Relaxed structures from a DFT study of interstitial As at the Frank partial of interstitial type in Si (Fd-3m)

They can include metastable forms and reference structures, such as a clean host or a free molecule. Learned potentials proposed many of the starting structures, and made any amorphous part.

The defect in the dipole's cell (AsSi624, net moment 1 μB), relaxed in r2SCAN:
625
Lattice="20.0514 -20.3168 -0.0005 20.2121 20.3168 -0.0013 0 0 15.3992" pbc="T T T"
Si 25.352 -12.413 0.022
Si 18.647 -9.751 0.023
Si 14.119 -9.125 0.013
Si 20.896 -9.014 0.042
Si 29.921 4.306 0.023
Si 29.971 6.672 0.003
Si 25.576 6.813 0.047
Si 18.811 9.021 0.037
Si 25.595 9.204 0.007
Si 21.059 9.773 0.017
Si 14.338 12.391 0.019
Si 25.368 -10.073 0.061
Si 27.655 -9.558 0.105
Si 27.658 -7.182 0.125
Si 14.138 -6.738 0.05
Si 20.921 -6.664 0.081
Si 23.201 -5.988 0.1
Si 16.374 -5.88 0.071
Si 23.244 -3.612 0.138
Si 16.39 -3.504 0.12
Si 11.804 -2.793 0.124
Si 18.669 -2.732 0.127
Si 21.066 2.749 0.117
Si 27.933 2.827 0.094
Si 23.353 3.527 0.099
Si 16.466 3.604 0.138
Si 23.352 5.912 0.059
Si 16.51 5.979 0.098
Si 9.782 6.544 0.133
Si 18.789 6.67 0.076
Si 12.05 7.12 0.12
Si 12.049 9.496 0.105
Si 14.329 10.046 0.058
Si 29.941 -6.671 0.16
Si 29.966 -4.31 0.24
Si 25.531 -2.917 0.165
Si 18.725 -0.362 0.187
Si 21.004 0.376 0.183
Si 14.178 2.892 0.166
Si 9.759 4.152 0.178
Si 25.526 -0.493 0.276
Si 14.181 0.477 0.28
Si 11.918 -0.288 0.428
Si 27.795 0.241 0.416
Si 8.281 -1.327 1.473
Si 31.354 1.358 1.547
Si 5.992 -1.129 1.597
Si 33.648 1.164 1.595
Si 19.703 -19.144 1.74
Si 33.734 -1.099 1.696
Si 5.935 1.13 1.651
Si 3.822 1.953 1.737
Si 37.764 1.987 1.717
Si 22.055 18.355 1.727
Si 19.903 19.161 1.744
Si 17.558 -15.988 1.846
Si 6.385 -4.747 1.845
Si 8.505 -3.617 1.846
Si 35.834 -1.944 1.751
Si 22.121 16.014 1.833
Si 24.11 -16.067 1.87
Si 19.753 -15.202 1.86
Si 26.44 -13.266 1.946
Si 13.074 -13.176 1.879
Si 19.75 -12.871 1.902
Si 15.259 -12.209 1.896
Si 21.985 -12.15 1.922
Si 15.269 -9.85 1.932
Si 10.805 -9.527 1.904
Si 10.864 -7.158 1.895
Si 33.335 -4.747 1.902
Si 35.624 -4.247 1.873
Si 31.177 3.676 1.863
Si 6.357 4.729 1.9
Si 33.296 4.812 1.853
Si 28.814 7.285 1.924
Si 22.21 9.033 1.944
Si 28.887 9.648 1.913
Si 24.435 9.9 1.929
Si 17.708 12.156 1.916
Si 24.44 12.259 1.89
Si 19.942 12.886 1.895
Si 13.259 13.241 1.95
Si 26.619 13.247 1.874
Si 19.928 15.219 1.851
Si 28.745 -10.469 2.033
Si 22.008 -9.816 1.963
Si 24.285 -9.199 1.986
Si 17.5 -9.007 1.95
Si 24.307 -6.837 2.021
Si 17.519 -6.646 1.991
Si 26.589 -6.231 2.045
Si 12.981 -5.999 1.977
Si 19.782 -5.882 2.008
Si 12.975 -3.571 2.039
Si 19.816 -3.519 2.048
Si 24.485 2.737 2.041
Si 19.907 3.529 2.041
Si 26.739 3.598 2.013
Si 19.934 5.894 2.003
Si 26.734 6.048 1.965
Si 13.121 6.19 2.046
Si 22.197 6.667 1.983
Si 15.4 6.82 2.021
Si 8.695 7.473 2.043
Si 15.421 9.184 1.985
Si 17.694 9.818 1.959
Si 10.969 10.39 2.043
Si 31.021 -7.562 2.064
Si 26.623 -3.823 2.081
Si 28.903 -3.199 2.136
Si 22.103 -2.797 2.064
Si 15.235 -2.722 2.051
Si 22.132 -0.42 2.118
Si 17.581 0.427 2.119
Si 17.616 2.801 2.063
Si 10.798 3.149 2.137
Si 13.081 3.789 2.083
Si 15.314 -0.332 2.176
Si 24.396 0.34 2.168
Si 28.814 -0.75 2.429
Si 10.876 0.718 2.43
Si 8.815 -0.06 3.334
Si 30.836 0.067 3.378
Si 5.006 -1.914 3.543
Si 34.635 1.958 3.542
Si 32.518 -1.586 3.604
Si 2.845 -1.156 3.647
Si 36.786 1.179 3.647
Si 7.135 1.597 3.572
Si 20.725 -18.343 3.673
Si 36.827 -1.136 3.674
Si 2.813 1.155 3.659
Si 18.911 18.357 3.686
Si 20.826 -16.003 3.778
Si 23.043 -15.27 3.799
Si 16.459 -15.214 3.771
Si 23.075 -12.957 3.842
Si 16.425 -12.891 3.813
Si 18.639 -12.093 3.829
Si 11.955 -10.198 3.823
Si 7.581 -7.668 3.806
Si 9.712 -6.507 3.808
Si 5.175 -4.2 3.758
Si 9.734 -4.125 3.794
Si 32.247 -3.881 3.817
Si 7.442 3.875 3.821
Si 29.951 4.198 3.803
Si 34.501 4.249 3.762
Si 29.984 6.59 3.809
Si 32.111 7.756 3.802
Si 27.738 10.291 3.831
Si 21.056 12.115 3.825
Si 23.265 12.933 3.806
Si 16.621 12.954 3.843
Si 16.643 15.269 3.799
Si 23.22 15.254 3.765
Si 18.856 16.013 3.776
Si 25.355 -12.407 3.87
Si 25.372 -10.066 3.907
Si 18.645 -9.753 3.87
Si 14.112 -9.137 3.857
Si 20.895 -9.014 3.889
Si 14.136 -6.747 3.896
Si 20.921 -6.664 3.928
Si 23.2 -5.985 3.947
Si 16.37 -5.886 3.918
Si 23.345 5.907 3.914
Si 16.511 5.978 3.949
Si 18.79 6.669 3.926
Si 25.574 6.785 3.888
Si 18.81 9.021 3.887
Si 25.597 9.185 3.852
Si 21.058 9.772 3.866
Si 14.332 10.042 3.91
Si 14.346 12.387 3.874
Si 27.66 -9.547 3.951
Si 27.657 -7.167 3.965
Si 29.924 -6.596 3.978
Si 29.94 -4.196 4.022
Si 23.242 -3.609 3.985
Si 16.387 -3.508 3.968
Si 25.527 -2.907 4.01
Si 11.805 -2.792 3.973
Si 18.663 -2.736 3.976
Si 18.714 -0.365 4.037
Si 20.985 0.374 4.031
Si 21.052 2.746 3.973
Si 27.903 2.819 3.956
Si 14.182 2.893 4.018
Si 23.329 3.525 3.961
Si 16.471 3.604 3.988
Si 9.758 4.15 4.027
Si 9.782 6.542 3.982
Si 12.052 7.109 3.97
Si 12.055 9.479 3.954
Si 25.513 -0.483 4.12
Si 14.185 0.477 4.131
Si 11.921 -0.287 4.279
Si 27.767 0.289 4.262
Si 8.279 -1.325 5.319
Si 31.37 1.383 5.305
Si 5.99 -1.129 5.445
Si 33.655 1.16 5.443
Si 33.711 -1.104 5.535
Si 5.929 1.131 5.502
Si 19.724 -19.145 5.601
Si 35.818 -1.943 5.596
Si 3.814 1.952 5.588
Si 37.793 1.987 5.583
Si 22.059 18.354 5.59
Si 19.908 19.16 5.614
Si 24.109 -16.069 5.722
Si 17.555 -15.987 5.686
Si 19.75 -15.201 5.705
Si 13.075 -13.176 5.717
Si 19.749 -12.871 5.747
Si 15.258 -12.209 5.739
Si 10.806 -9.536 5.742
Si 10.866 -7.164 5.738
Si 6.382 -4.742 5.693
Si 33.329 -4.742 5.744
Si 35.62 -4.247 5.718
Si 8.504 -3.614 5.693
Si 31.184 3.681 5.696
Si 6.356 4.728 5.75
Si 33.299 4.813 5.692
Si 28.833 7.245 5.738
Si 28.896 9.62 5.741
Si 24.437 12.263 5.732
Si 19.944 12.885 5.749
Si 26.615 13.253 5.717
Si 19.932 15.217 5.706
Si 22.125 16.013 5.688
Si 26.439 -13.267 5.794
Si 21.985 -12.151 5.769
Si 15.268 -9.852 5.777
Si 22.006 -9.817 5.81
Si 24.283 -9.201 5.833
Si 17.498 -9.009 5.797
Si 17.517 -6.648 5.838
Si 12.982 -6.002 5.822
Si 26.733 6.045 5.816
Si 22.195 6.668 5.836
Si 22.208 9.034 5.795
Si 15.422 9.183 5.837
Si 17.695 9.816 5.812
Si 24.431 9.905 5.765
Si 17.711 12.153 5.772
Si 13.255 13.245 5.794
Si 28.743 -10.47 5.877
Si 31.013 -7.554 5.869
Si 24.304 -6.839 5.867
Si 26.586 -6.234 5.89
Si 19.778 -5.885 5.855
Si 26.619 -3.827 5.919
Si 12.976 -3.573 5.887
Si 19.811 -3.522 5.896
Si 22.096 -2.801 5.911
Si 15.236 -2.723 5.901
Si 24.48 2.734 5.895
Si 17.616 2.8 5.918
Si 19.908 3.529 5.9
Si 26.733 3.6 5.872
Si 13.081 3.788 5.934
Si 19.934 5.894 5.856
Si 13.121 6.189 5.899
Si 15.4 6.82 5.872
Si 8.694 7.472 5.89
Si 10.965 10.395 5.87
Si 28.898 -3.189 5.97
Si 22.112 -0.423 5.962
Si 15.317 -0.332 6.029
Si 24.366 0.335 6.006
Si 17.585 0.426 5.975
Si 10.797 3.149 5.986
Si 28.795 -0.736 6.257
Si 10.875 0.718 6.278
Si 30.834 0.105 7.136
Si 8.815 -0.06 7.182
Si 5.015 -1.915 7.396
Si 32.483 -1.579 7.442
Si 7.135 1.597 7.42
Si 34.637 1.962 7.386
Si 20.727 -18.343 7.537
Si 2.857 -1.155 7.503
Si 36.79 -1.137 7.533
Si 2.816 1.157 7.518
Si 36.783 1.178 7.497
Si 18.883 18.358 7.544
Si 20.817 -16.003 7.628
Si 23.036 -15.273 7.648
Si 16.468 -15.211 7.615
Si 7.582 -7.669 7.642
Si 9.713 -6.507 7.649
Si 5.178 -4.202 7.611
Si 9.732 -4.124 7.639
Si 29.964 4.212 7.641
Si 34.514 4.255 7.599
Si 29.995 6.604 7.646
Si 32.122 7.767 7.641
Si 23.224 15.249 7.618
Si 16.637 15.273 7.648
Si 18.851 16.014 7.626
Si 23.068 -12.962 7.692
Si 16.429 -12.889 7.656
Si 25.35 -12.415 7.719
Si 18.641 -12.094 7.675
Si 11.959 -10.189 7.665
Si 18.644 -9.754 7.717
Si 14.117 -9.132 7.703
Si 20.892 -9.019 7.738
Si 14.139 -6.743 7.743
Si 32.238 -3.883 7.66
Si 7.443 3.877 7.671
Si 25.569 6.824 7.717
Si 18.811 9.022 7.74
Si 25.592 9.211 7.69
Si 21.059 9.773 7.717
Si 27.745 10.289 7.657
Si 21.058 12.115 7.677
Si 14.338 12.391 7.722
Si 23.269 12.928 7.658
Si 16.615 12.957 7.693
Si 25.364 -10.077 7.755
Si 27.651 -9.562 7.797
Si 27.646 -7.189 7.806
Si 20.914 -6.67 7.776
Si 29.924 -6.656 7.796
Si 23.191 -5.999 7.795
Si 16.373 -5.883 7.767
Si 29.944 -4.29 7.803
Si 23.229 -3.624 7.831
Si 16.39 -3.506 7.819
Si 11.805 -2.793 7.82
Si 18.668 -2.734 7.828
Si 21.066 2.748 7.832
Si 27.922 2.811 7.799
Si 23.351 3.527 7.823
Si 16.466 3.603 7.839
Si 23.351 5.914 7.766
Si 16.51 5.978 7.8
Si 9.781 6.544 7.831
Si 18.789 6.67 7.778
Si 12.049 7.12 7.818
Si 12.048 9.497 7.799
Si 14.328 10.046 7.759
Si 25.512 -2.941 7.854
Si 25.465 -0.517 7.945
Si 18.726 -0.363 7.894
Si 21.004 0.375 7.894
Si 14.178 2.892 7.868
Si 9.759 4.152 7.876
Si 14.183 0.477 7.981
Si 11.919 -0.288 8.127
Si 27.693 0.23 8.085
Si 31.377 1.433 9.07
Si 8.285 -1.327 9.17
Si 5.998 -1.129 9.297
Si 33.648 1.167 9.28
Si 33.64 -1.095 9.398
Si 5.937 1.13 9.353
Si 3.824 1.953 9.44
Si 37.766 1.987 9.445
Si 22.059 18.353 9.436
Si 19.705 -19.144 9.459
Si 17.543 -15.987 9.541
Si 6.387 -4.75 9.542
Si 8.507 -3.619 9.543
Si 35.764 -1.934 9.459
Si 31.213 3.729 9.539
Si 33.327 4.836 9.528
Si 22.122 16.012 9.537
Si 19.907 19.162 9.458
Si 24.109 -16.067 9.571
Si 19.741 -15.206 9.558
Si 26.438 -13.266 9.644
Si 13.091 -13.153 9.557
Si 19.739 -12.877 9.599
Si 15.273 -12.198 9.584
Si 21.974 -12.164 9.62
Si 15.275 -9.841 9.624
Si 10.815 -9.521 9.586
Si 17.505 -9.004 9.646
Si 10.864 -7.153 9.584
Si 33.319 -4.737 9.591
Si 35.61 -4.243 9.568
Si 6.356 4.729 9.599
Si 26.736 6.118 9.641
Si 28.857 7.283 9.576
Si 22.211 9.037 9.645
Si 28.896 9.65 9.58
Si 24.437 9.901 9.62
Si 17.708 12.157 9.622
Si 24.441 12.259 9.586
Si 19.942 12.886 9.598
Si 13.247 13.249 9.645
Si 26.623 13.242 9.566
Si 19.928 15.219 9.556
Si 28.741 -10.469 9.728
Si 21.991 -9.833 9.66
Si 24.265 -9.229 9.683
Si 31.005 -7.543 9.728
Si 24.276 -6.877 9.716
Si 17.522 -6.643 9.688
Si 26.551 -6.296 9.738
Si 12.984 -5.998 9.67
Si 19.784 -5.881 9.706
Si 12.975 -3.57 9.735
Si 19.819 -3.517 9.748
Si 28.872 -3.421 9.741
Si 19.903 3.531 9.746
Si 26.762 3.694 9.659
Si 19.934 5.895 9.706
Si 13.119 6.194 9.746
Si 22.196 6.673 9.684
Si 15.398 6.821 9.721
Si 8.694 7.473 9.741
Si 15.419 9.185 9.685
Si 17.693 9.819 9.662
Si 10.961 10.403 9.726
Si 26.576 -3.915 9.758
Si 22.11 -2.799 9.765
Si 15.237 -2.722 9.75
Si 22.149 -0.417 9.83
Si 17.582 0.427 9.823
Si 24.521 2.745 9.762
Si 17.613 2.801 9.766
Si 10.797 3.15 9.836
Si 13.079 3.792 9.783
Si 28.69 -1.083 9.905
Si 15.315 -0.332 9.878
Si 24.428 0.335 9.875
Si 10.877 0.718 10.128
Si 30.629 -0.077 10.613
Si 8.818 -0.062 11.033
Si 5.017 -1.918 11.243
Si 34.58 1.975 11.24
Si 32.388 -1.561 11.314
Si 2.859 -1.157 11.348
Si 7.14 1.597 11.272
Si 20.731 -18.343 11.382
Si 36.792 -1.131 11.368
Si 2.819 1.155 11.364
Si 36.739 1.184 11.358
Si 18.885 18.361 11.384
Si 20.818 -16.003 11.477
Si 23.037 -15.272 11.499
Si 16.454 -15.21 11.473
Si 23.067 -12.961 11.543
Si 16.42 -12.886 11.513
Si 18.635 -12.095 11.529
Si 11.983 -10.126 11.518
Si 7.584 -7.674 11.498
Si 9.716 -6.512 11.504
Si 5.18 -4.205 11.458
Si 9.733 -4.127 11.491
Si 32.22 -3.881 11.509
Si 7.443 3.877 11.521
Si 34.489 4.268 11.464
Si 30.16 4.494 11.517
Si 30.076 6.803 11.506
Si 32.199 7.857 11.497
Si 25.598 9.201 11.549
Si 27.752 10.282 11.518
Si 21.058 12.116 11.526
Si 23.27 12.928 11.508
Si 16.612 12.963 11.543
Si 23.224 15.249 11.466
Si 16.628 15.28 11.5
Si 18.845 16.016 11.475
Si 25.35 -12.416 11.571
Si 25.363 -10.077 11.608
Si 18.64 -9.755 11.57
Si 14.141 -9.104 11.556
Si 20.889 -9.024 11.59
Si 14.146 -6.724 11.594
Si 20.911 -6.675 11.63
Si 23.19 -6.013 11.649
Si 16.381 -5.874 11.618
Si 28.083 3.406 11.6
Si 23.351 5.917 11.612
Si 16.509 5.979 11.648
Si 18.788 6.67 11.627
Si 25.579 6.808 11.583
Si 18.81 9.022 11.588
Si 12.047 9.496 11.65
Si 21.059 9.774 11.567
Si 14.327 10.047 11.608
Si 14.337 12.392 11.569
Si 27.652 -9.564 11.652
Si 27.645 -7.19 11.665
Si 29.919 -6.641 11.675
Si 29.928 -4.266 11.709
Si 23.228 -3.642 11.687
Si 16.393 -3.5 11.668
Si 25.52 -2.985 11.708
Si 11.805 -2.794 11.672
Si 18.671 -2.731 11.677
Si 18.724 -0.361 11.74
Si 21.001 0.378 11.738
Si 21.059 2.75 11.673
Si 14.178 2.893 11.717
Si 23.34 3.534 11.659
Si 16.466 3.604 11.688
Si 9.758 4.153 11.727
Si 9.781 6.545 11.681
Si 12.049 7.121 11.668
Si 25.505 -0.565 11.839
Si 14.182 0.477 11.83
Si 11.919 -0.288 11.978
As 29.299 1.384 11.999
Si 27.855 -0.493 12.059
Si 8.285 -1.329 13.02
Si 5.997 -1.13 13.145
Si 33.513 1.182 13.097
Si 33.621 -1.078 13.219
Si 5.937 1.129 13.202
Si 19.71 -19.144 13.3
Si 35.751 -1.915 13.277
Si 3.824 1.953 13.288
Si 37.773 1.987 13.282
Si 22.061 18.352 13.281
Si 19.91 19.162 13.299
Si 24.11 -16.067 13.42
Si 17.546 -15.987 13.39
Si 19.743 -15.203 13.406
Si 13.102 -13.106 13.439
Si 10.864 -7.154 13.444
Si 6.387 -4.751 13.392
Si 33.311 -4.739 13.441
Si 35.598 -4.228 13.415
Si 8.506 -3.619 13.394
Si 31.254 1.629 13.421
Si 6.357 4.728 13.45
Si 33.37 4.899 13.427
Si 24.441 12.258 13.437
Si 19.941 12.887 13.447
Si 26.623 13.242 13.418
Si 19.928 15.22 13.403
Si 22.123 16.011 13.385
Si 26.439 -13.267 13.495
Si 19.742 -12.873 13.45
Si 15.285 -12.176 13.451
Si 21.979 -12.156 13.471
Si 15.281 -9.825 13.484
Si 22 -9.823 13.512
Si 10.816 -9.523 13.45
Si 24.277 -9.214 13.537
Si 17.509 -8.996 13.502
Si 17.524 -6.637 13.541
Si 12.985 -5.998 13.526
Si 31.221 3.922 13.533
Si 26.739 6.1 13.521
Si 22.197 6.672 13.533
Si 28.854 7.286 13.454
Si 22.211 9.036 13.494
Si 15.419 9.184 13.534
Si 28.894 9.653 13.454
Si 17.693 9.819 13.509
Si 24.437 9.9 13.474
Si 17.708 12.156 13.468
Si 13.248 13.247 13.492
Si 28.742 -10.47 13.582
Si 31.008 -7.549 13.591
Si 24.297 -6.855 13.573
Si 26.58 -6.264 13.599
Si 19.786 -5.878 13.559
Si 26.613 -3.866 13.642
Si 12.975 -3.57 13.588
Si 19.821 -3.514 13.598
Si 22.11 -2.797 13.614
Si 15.237 -2.722 13.601
Si 24.518 2.745 13.569
Si 17.614 2.801 13.615
Si 19.904 3.531 13.594
Si 26.772 3.663 13.577
Si 13.078 3.792 13.632
Si 19.935 5.895 13.553
Si 13.119 6.194 13.596
Si 15.398 6.821 13.57
Si 8.694 7.472 13.592
Si 10.963 10.399 13.581
Si 22.146 -0.416 13.664
Si 15.315 -0.331 13.727
Si 24.42 0.341 13.723
Si 17.583 0.427 13.672
Si 10.796 3.15 13.686
Si 28.931 -3.403 13.757
Si 10.875 0.718 13.978
Si 28.86 -1.065 14.148
Si 8.816 -0.062 14.883
Si 30.82 0.019 15.025
Si 5.016 -1.918 15.092
Si 7.139 1.597 15.121
Si 34.563 1.962 15.054
Si 20.732 -18.343 15.226
Si 32.525 -1.598 15.186
Si 2.857 -1.156 15.195
Si 36.786 -1.133 15.201
Si 2.819 1.155 15.211
Si 36.731 1.183 15.179
Si 18.88 18.363 15.22
Si 20.819 -16.002 15.326
Si 23.038 -15.271 15.348
Si 16.474 -15.213 15.331
Si 5.179 -4.205 15.308
Si 9.732 -4.125 15.344
Si 34.52 4.254 15.333
Si 23.224 15.249 15.316
Si 16.629 15.28 15.34
Si 18.845 16.018 15.321
Si 23.07 -12.959 15.392
Si 16.429 -12.888 15.37
Si 18.642 -12.092 15.382
Si 11.958 -10.176 15.382
Si 7.581 -7.668 15.354
Si 9.714 -6.508 15.36
Si 32.246 -3.896 15.378
Si 7.444 3.876 15.371
Si 32.122 7.786 15.366
Si 27.745 10.291 15.381
Si 21.058 12.115 15.375
Si 23.27 12.927 15.358
Si 16.613 12.962 15.387
